Computed values

A (111)-oriented surface of potassium tungsten oxide (KWO3) in Pn-3 was studied in r2SCAN+rVV10, where its VBM depth below vacuum equals 3.52 eV.
Within r2SCAN+rVV10, a (100)-oriented surface of triclinic RhBi2 is found to have a surface energy σ of 0.30 J m-2.
Within r2SCAN meta-GGA, Pb2YSbO6 in R3 is found to have a hydrogenic donor binding energy of 1.4 meV, an effective donor Bohr radius aD of 65.3 Å and an effective static dielectric constant seen by a point charge of 81.8.
the Ti-V-Tc compound TiV2Tc3 in P-3m1 was studied in r2SCAN meta-GGA, where its formation energy equals -0.49 eV atom⁻¹.
Within r2SCAN meta-GGA, aluminum ruthenium oxide (AlRuO4) in P21/c is found to have a formation energy of -1.98 eV atom⁻¹.
NaSrGeSe in P-42m was studied in r2SCAN+rVV10, where its formation energy equals -1.18 eV atom⁻¹.
BaHgSe2 in Pnma was studied in the study of doping limits (r2SCAN, against HSE06's band edges), where its p-type dopability limit above the valence band edge equals 0.37 eV.
Y4Bi4AuInSn6O28 in P1 was studied in r2SCANh, where its volume equals 13.2 A^3/atom.
Within r2SCAN meta-GGA, the Ti-Cu-Bi compound Ti3CuBi in P4/nmm is found to have a formation energy of -0.16 eV atom⁻¹.
zinc tin fluoride (ZnSnF4) in C2/c was studied in HSE06 hybrid DFT, where its theoretical electronic band gap equals 4.11 eV.
Within r2SCAN meta-GGA, a (213)-oriented surface of Li16O7(O2) in I4/mmm is found to have a surface energy σ of 0.69 J m-2.
The H interstitial in tungsten iridium boride (W4IrB4) in C2/m was studied in r2SCAN meta-GGA (remark: in a cell of 27 atoms), where its H–host binding energy for a single guest atom equals -1.16 eV and its excess volume of the cell with one added H atom over the pristine cell equals 2.7 Å^3.
Within r2SCAN meta-GGA, Ge2NbN4 in P63/mmc is found to have a volumetric mass density of 5.91 g/cm³, a formation energy with respect to competing phases of 48 meV atom⁻¹, a cohesive energy Ec of 5.23 eV atom⁻¹ and a D(EF) of 0.20 per eV per atom.
Within r2SCAN+U, gadolinium molybdenum oxide (GdMo5O8) in P21/c is found to have a volume of 12.7 A^3/atom.
Within r2SCAN meta-GGA, the Rh-Hg-Sn compound Rh5HgSn6 in P4/mmm is found to have a volumetric mass density of 10.48 g/cm³, a formation energy with respect to competing phases of 191 meV atom⁻¹, a cohesive energy Ec of 4.17 eV atom⁻¹ and a D(EF) of 0.54 per eV per atom.
Within r2SCAN meta-GGA, MgZn2Be3S6 in Pna21 is found to have a DOS effective mass of electrons mde of 1.92 m0, a valence-band DOS effective mass of 1.52 m0, a m*e along the lightest axis of 0.43 m0, a largest principal value of the conduction-band effective mass tensor of 2.84 m0, an interband spacing to the next-higher band at the electron band edge of 0.02 eV and a minimum eigenvalue of the hole effective-mass tensor of 0.95 m0.
A (110)-oriented surface of magnesium tantalum niobium oxide (MgTaNbO6) in P-421m was studied in r2SCAN meta-GGA, where its Ead (intact H2, r2SCAN) equals -0.25 eV.
Cu3Ta7O19 in P63/m was studied in r2SCAN meta-GGA, where its volumetric mass density equals 8.61 g/cm³ and its cohesive energy Ec equals 6.86 eV atom⁻¹.
Within r2SCAN meta-GGA, molybdenum oxide (MoO3) in P63 is found to have a formation energy of -2.06 eV atom⁻¹. Measurements on MoO3 (MoO3 type, Pnma) find a formation enthalpy of -745.6 kJ/mol (298 K).
Within r2SCAN meta-GGA, tantalum sulfide (Ta9S) in P4/nmm is found to have a net spin moment of 0.00 μ_B/atom.
Within r2SCAN meta-GGA, Bi6TiO14 in R32 is found to have a theoretical electronic band gap of 0.00 eV.
Within r2SCAN+rVV10, Cs2Ta2Te3Se3 in P3m1 is found to have a volumetric mass density of 6.18 g/cm³, a formation energy with respect to competing phases of 35 meV atom⁻¹, a cohesive energy Ec of 4.32 eV atom⁻¹ and a D(EF) of 0.24 per eV per atom.
Within r2SCAN meta-GGA, the (001) surface of Ti4PtAuC3 in P21/m is found to have a workfunction of 4.07 eV.
A (01-18)-oriented surface of gadolinium iridium telluride (Gd4IrTe3) in R-3m was studied in r2SCAN+rVV10, where its workfunction equals 3.21 eV.